rhombohedral LaCrO₃ (R3̄c, no. 167); Boltzmann equation in r2SCAN+U; share of the lattice thermal conductivity that is tunnelling between modes at 600 K by the Boltzmann equation in r2SCAN+U 25.90 %; mean width of the phonons, as a share of their frequency, at 600 K by the Boltzmann equation in r2SCAN+U 5.93 %
CmVO4 (I41/a); Boltzmann equation in r2SCAN+U; share of the lattice thermal conductivity that is tunnelling between modes at 600 K by the Boltzmann equation in r2SCAN+U 14.39 %; mean width of the phonons, as a share of their frequency, at 600 K by the Boltzmann equation in r2SCAN+U 3.72 %